Calculated properties

| Crystal | System | Theory | Remark | Result |
|---|---|---|---|---|
| clean molybdenum (110) versus OH-terminated amorphous SiO2 (4.1 OH/nm²) | initial uptake of Mo(CO)6 after the inhibitor aniline (100 Pa; a full layer wherever it stays), precursor supplied at 10 Pa | transition-state theory on rev-vdW-DF2//r2SCAN+rVV10 (no better than guessing on published processes) | this method missed its lab check on sticking probabilities; first steps on ideal surfaces, not a film's selectivity; one patch of a glass that a learned potential made; the slab has a lower form; this approach missed its lab check on selectivity; uptake on Mo(110) may be too low | orders of magnitude by which uptake on Mo(110) is faster than on SiO2 at 150 °C -7.6; orders of magnitude by which uptake on Mo(110) is faster than on SiO2 at 250 °C -6.8; orders of magnitude by which uptake on Mo(110) is faster than on SiO2 at 350 °C -6.4 |
| gas-phase Co(PF3)2 fragmentation yielding Co(PF3) and PF3 | - | r2SCAN-D4//ωB97X-D3(BJ) | not checked against measurements; the double hybrid and the other functionals disagree | bond dissociation energy (BDE) at 0 K 1.68 eV |